- P-4m2 InGaAs2(001) [zincblende (100)] on Fm-3m MgO(100): r²SCAN+rVV10 work of separation 0.684 J/m², shortest distance across 2.02 Å, interface dipole 1.72 eV